Calculated properties

DFT-r2SCAN predicts that Ag3CmF7 (space group Cm) has a formation energy per atom of -2.3 eV atom⁻¹.
r2SCAN+U predicts that Li2Ag3PuO6 (space group C2/m) has a formation energy per atom of -1.5 eV atom⁻¹.
DFT-r2SCAN gives YbGeF7 (space group P21, monoclinic) a volume per atom of 13 Å^3/atom.
DFT-r2SCAN gives Mg2Ir (space group I4/mmm) a formation energy per atom of -0.4 eV atom⁻¹.
DFT-r2SCAN gives Sc4AsPS2 (space group P2/m, monoclinic) an elastic stiffness C44 of 80.7 GPa, an elastic stiffness C55 of 79.9 GPa, an elastic stiffness C66 of 68.2 GPa, an elastic stiffness C15 of -19.9 GPa, an elastic stiffness C25 of 18.2 GPa and an elastic stiffness C35 of 0.1 GPa.
r2SCAN+rVV10 shifted to the HSE06 gap predicts that C8H7IO (space group Cc, monoclinic) has a refractive index for 589 nm light polarised parallel to the b-axis of 1.64, an index of refraction at 589 nm for light polarized 21° from the c-axis of 1.87 and a n(589 nm) at 16° from the a axis of 2.25.
DFT-r2SCAN predicts that GaCo4Fe3 (space group P4/mmm, tetragonal) has a wavelength of the reflectance dip of 460 nm and a reflectance at the dip of 53 %.
r2SCAN+rVV10 gives SnZn2Se4 (space group I-4, tetragonal) a modulus of rigidity of 24.1 GPa, a modulus of elasticity of 60.9 GPa, a Poisson's coefficient ν of 0.26, a ρ of 5.35 g/cm^3, an inverse volume compressibility of 43.2 GPa and a universal elastic anisotropy index of 1.1.
r2SCAN+rVV10 predicts that BiMnBaF (space group P4/nmm, tetragonal) has a magnitude of e²qQ/h at the Mn site of 6.07 MHz, a highest Mn NQR frequency of 1.82 MHz, a bismuth electric field gradient (Vzz) of -5.03 ×10²¹ V/m², an asymmetry parameter η of the Bi EFG tensor of 0.00, a magnitude of e²qQ/h at the Bi site of 51.3 MHz and a highest Bi NQR frequency of 8.55 MHz.
DFT-r2SCAN gives Sn4AlMg5 (space group P4/mmm, tetragonal) a small-sphere absorption in water over the 400–700 nm range of 8.0 μm²/μm³ and a small-sphere absorption in water over the 700–1350 nm range of 2.7 μm²/μm³.
DFT-r2SCAN gives ZrNiB4 (space group Pbam) a ħω_p of 2.98 eV, a r.m.s. Fermi speed of 3.29 ×10⁵ m/s, an electrical resistivity times electron MFP of 19.8 ×10⁻¹⁶ Ω m², a minimum plasma energy ħω_p of 2.64 eV, an ωp,max of 3.47 eV and a ρ × λ (best axis) of 15.4 ×10⁻¹⁶ Ω m².
DFT-r2SCAN predicts that IrMn3V4 (space group Pmmm, orthorhombic) has a mean Bader charge on vanadium atoms of 0.76 e, a mean Bader charge on manganese atoms of -0.42 e and a mean Bader charge on iridium atoms of -1.79 e.
DFT-r2SCAN gives ZnCu3Ba2 (space group Fmmm, orthorhombic) a formation energy per atom of 0.0 eV atom⁻¹.
DFT-r2SCAN predicts that MnTaZr (space group Imma, orthorhombic) has a net magnetization of 0.0 μB/atom.
r2SCAN+U gives CrAlMnO4 spinel (space group Imma, orthorhombic) a saturation magnetization of 0.32 T. As measured, CrAlMnO4 (spinel, Fd-3m) has a saturation moment per atom of 0.179 μB (0 K).
DFT-r2SCAN gives ZnP2N4 (space group R-3, rhombohedral) a bulk modulus of 226 GPa.
DFT-r2SCAN predicts that ZnAg2Mg4 (space group R-3m, rhombohedral) has a silver electric field gradient (Vzz) of -0.41 ×10²¹ V/m², an asymmetry parameter η of the Ag EFG tensor of 0.00, a zinc electric field gradient (Vzz) of 0.26 ×10²¹ V/m², an asymmetry parameter η of the Zn EFG tensor of 0.00, a magnitude of e²qQ/h at the Zn site of 0.781 MHz and a highest Zn NQR frequency of 0.234 MHz.
DFT-r2SCAN predicts that YbBi2O4Br (space group P4/mmm) has a modulus of rigidity of 43.0 GPa, a modulus of elasticity of 109 GPa, a Poisson's coefficient ν of 0.26, a ρ of 8.89 g/cm^3, an inverse volume compressibility of 67.8 GPa and a universal elastic anisotropy index of 1.5.
DFT-r2SCAN gives In3Cu2Sr2 (space group C2/m, monoclinic) an interband ε2 at 3 eV of 10 and an interband ε2 at 5 eV of 4.3.
DFT-r2SCAN predicts that Al4ZnAu3La2 (space group P-4m2, tetragonal) has a magnitude of e²qQ/h at the Zn site of 14.6 MHz and a highest Zn NQR frequency of 4.38 MHz.
r2SCAN+U+rVV10 shifted to the HSE06 gap predicts that MnNa2Cl6 (space group R-3, rhombohedral) has a refractive index at 589 nm (E ⊥ c) of 2.41 and a refractive index at 589 nm for light polarized along c of 2.50.
DFT-r2SCAN gives Zn7Cu5 (space group C2/m, monoclinic) an interband ε2 at 3 eV of 13 and an interband ε2 at 5 eV of 5.2.
DFT-r2SCAN predicts that Ca4YbO10B3 (space group Cm, monoclinic) has a net magnetization of 0.1 μB/atom.
DFT-r2SCAN gives AuV2 (space group C2/m, monoclinic) an electronic density of states N(EF) with SO coupling of 0.85 per eV per atom.